At the PBEsol ΔSCF on r²SCAN+rVV10 geometries level, a Cl atom (bonded to Al; accepting an H bond from N) of intact adsorbed AlMe2Cl on amorphous Si₃N₄ surface bearing 4.3 F nm⁻² and 4.3 NH nm⁻² (coverage 0.86 per nm²) (remark: not checked against measurements; one small patch, and a learned potential made the glass; the surface is metastable, as it has a lower form) shows an EB(Cl 2p3/2) minus EB of Cl bonded to Al in gaseous AlMe2Cl of -2.07 eV.
At the PBEsol ΔSCF on r²SCAN+rVV10 geometries level, a Cl atom (bonded to 3 Co of the surface) of the adsorbed product of the step AlCl3 → AlCl2* + Cl* on pristine cobalt (0001) substrate (coverage 1.19 per nm²) (remark: not checked against measurements; the product may have lower forms) shows a Cl 2p3/2 binding energy shift relative to Cl bonded to Al in gas-phase AlCl₃ (work function of the adsorbate-free surface added) of -2.63 eV.
According to PBEsol ΔSCF on r²SCAN+rVV10 geometries, a Cl atom (in ClF; bonded to F) of reacted ClF3 (split into ClF2 (on Hf) and F (on Hf)) on a-HfO₂ with F coverage of 6.7 nm⁻² (coverage 0.84 per nm²) (remark: not checked against measurements; one small patch, and a learned potential made the glass; the surface is metastable, as it has a lower form; other products may be lower; less sure, as electrons probably drifted into a level that the hole pulls down) has a ΔEB(Cl 2p3/2) relative to Cl bound to 3 F in ClF₃(g) of -6.48 eV.
At the r²SCAN ΔSCF on r²SCAN+rVV10 geometries level, a Cl atom (bonded to Ge; one of 3 alike) of intact adsorbed GeCl4 on Ru(0001), with a quarter layer of O in hcp hollows (2×2) (coverage 0.99 per nm²) (remark: not checked against measurements; at best metastable, as a reacted form is lower) shows a Cl 2p3/2 binding energy shift relative to Cl bonded to Ge in gas-phase GeCl₄ (work function of the adsorbate-free surface added) of -2.05 eV, a Cl 2p3/2 BE shift, initial-state part (adsorbate-free surface WF added, reference: Cl bonded to Ge in gas-phase GeCl₄) of 0.52 eV and a Cl 2p3/2 BE shift due to final-state effects, referenced to Cl bound to Ge in GeCl₄ vapor (WF of the adsorbate-free surface added to the BE) of -2.57 eV.
At the PBEsol ΔSCF on r²SCAN+rVV10 geometries level, a Cl atom (bonded to W) of intact adsorbed WCl5 on bare Al(111) (coverage 0.91 per nm²) (remark: not checked against measurements; may be in another magnetic state; a charge-transfer final state, so the main line may lie higher) shows a Cl 2p3/2 binding energy shift relative to Cl bonded to H in gas-phase HCl (work function of the adsorbate-free surface added) of -5.89 eV.
At the r²SCAN ΔSCF on r²SCAN+rVV10 geometries level, a Cl atom (bonded to In, and to Al of the surface; one of 3 alike) of intact adsorbed InCl3 on bare α-Al2O3(0001) (coverage 0.73 per nm²) (remark: not checked against measurements) shows a Cl 2p3/2 core-electron binding energy shift (ΔCEBE) relative to Cl bound to In in an isolated InCl₃ molecule of -0.68 eV, an initial-state contribution to the Cl 2p3/2 core-level shift relative to Cl bonded to In in gas-phase InCl₃ of 0.20 eV and a final-state contribution to the Cl 2p3/2 core-level shift relative to Cl bonded to In in gas-phase InCl₃ of -0.88 eV.
At the r²SCAN ΔSCF on r²SCAN+rVV10 geometries level, a Cl atom (bonded to Ti of the surface; one of 3 alike) of reacted PCl3 (split into P (on Si and Ti) and 3 × Cl (on Ti)) on bare C54-phase TiSi₂(001) (coverage 0.64 per nm²) (remark: not checked against measurements; the thin slab distorts; the surface is metastable, as it has a lower form; other products may be lower) shows a Cl 2p3/2 binding energy shift relative to Cl bonded to P in gas-phase PCl₃ (work function of the adsorbate-free surface added) of -4.81 eV, a Cl 2p3/2 BE shift, initial-state part (adsorbate-free surface WF added, reference: Cl bonded to P in gas-phase PCl₃) of -2.10 eV and a Cl 2p3/2 BE shift due to final-state effects, referenced to Cl bound to P in PCl₃ vapor (WF of the adsorbate-free surface added to the BE) of -2.71 eV.
According to RPBE ΔSCF on r²SCAN+rVV10 geometries, a Cl atom (in Cl4Ta; bonded to Ta, and to Ru of the surface) of reacted TaCl5 (split into Cl4Ta (on Al and Ru) and Cl (on Al and Ru)) on RuAl(110) (clean surface) (coverage 1.00 per nm²) (remark: not checked against measurements; other products may be lower) has a ΔEB(Cl 2p3/2) + Φ(adsorbate-free surface), relative to the average over 5 Cl bonded to Ta in gaseous TaCl₅ of -2.43 eV.
At the PBEsol ΔSCF on r²SCAN+rVV10 geometries level, a Cl atom (bonded to Al, and to W of the surface; one of 2 alike) of intact adsorbed AlCl3 on bare W(110) (coverage 0.88 per nm²) (remark: not checked against measurements; at best metastable, as a reacted form is lower) shows a Cl 2p3/2 binding energy shift relative to Cl bonded to Al in gas-phase AlCl₃ (work function of the adsorbate-free surface added) of -2.50 eV.
According to PBEsol ΔSCF on r²SCAN+rVV10 geometries, a Cl atom (in CH3Cl2Si; bonded to Si, and to Ti of the surface; one of 2 alike) of reacted SiMeCl3 (split into CH3Cl2Si (on Ti) and Cl (on Ti)) on TiN(100) (clean surface) (coverage 0.86 per nm²) (remark: not checked against measurements; other products may be lower) has a core-level Cl 2p3/2 binding-energy shift (relative to Cl bonded to Si in gaseous SiMeCl3, after adding the adsorbate-free surface's work function) of -3.66 eV.
According to PBEsol ΔSCF on r²SCAN+rVV10 geometries, a Cl atom (in Cl3Si; bonded to Si; one of 3 alike) of reacted SiHCl3 (split into Cl3HOSi (with OH from the slab, with no bond to the surface) and H (on Si)) on Si₀.₅Ge₀.₅(100) with Si–OH and Ge–H on every dimer, alternating sides along the dimer row (coverage 0.82 per nm²) (remark: not checked against measurements; one random arrangement of the alloy; other products may be lower) has a Cl 2p3/2 core-electron binding energy shift (ΔCEBE) relative to Cl bound to Si in an isolated SiHCl₃ molecule of -1.72 eV.
According to r²SCAN ΔSCF on r²SCAN+rVV10 geometries, a Cl atom (bonded to 2 Zn of the surface) of reacted BCl3 (split into BCl2 (on O and Zn) and Cl (on Zn)) on bare wurtzite ZnO(10-10) (coverage 0.75 per nm²) (remark: not checked against measurements; other products may be lower) has a Cl 2p3/2 core-electron binding energy shift (ΔCEBE) relative to Cl bound to B in an isolated BCl₃ molecule of -3.11 eV, an initial-state contribution to the Cl 2p3/2 core-level shift relative to Cl bonded to B in gas-phase BCl₃ of -1.24 eV and a final-state contribution to the Cl 2p3/2 core-level shift relative to Cl bonded to B in gas-phase BCl₃ of -1.87 eV.
According to PBEsol ΔSCF on r²SCAN+rVV10 geometries, a Cl atom (bonded to Al) of intact adsorbed AlMe2Cl on F/Si(100)-(2×1) (1 ML, one F per dimer atom) (coverage 0.85 per nm²) (remark: not checked against measurements; at best metastable, as a reacted form is lower) has an EB(Cl 2p3/2) minus EB of Cl bonded to Al in gaseous AlMe2Cl of -1.02 eV.
At the HSE06 ΔSCF on r²SCAN+rVV10 geometries level, a Cl atom (in Cl3Ti; bonded to Ti; Cl-Ti 2.27 Å) of the adsorbed product of the step TiCl4 → TiCl3* + Cl* on MgO(100) (clean surface) (coverage 0.71 per nm²) (remark: not checked against measurements; the product may have lower forms) shows a Cl 2p3/2 core-electron binding energy shift (ΔCEBE) relative to Cl bound to Ti in an isolated TiCl₄ molecule of -3.34 eV.
At the PBEsol ΔSCF on r²SCAN+rVV10 geometries level, a Cl atom (in ClH2Si; bonded to Si, and to Pt of the surface) of the adsorbed product of the step SiH2Cl2 → SiH2Cl* + Cl* on pristine platinum (111) substrate (coverage 0.94 per nm²) (remark: not checked against measurements; the program warned about the relaxation's electronic state; the product may have lower forms) shows a Cl 2p3/2 binding energy shift relative to Cl bonded to Si in gas-phase SiH₂Cl₂ (work function of the adsorbate-free surface added) of -1.95 eV.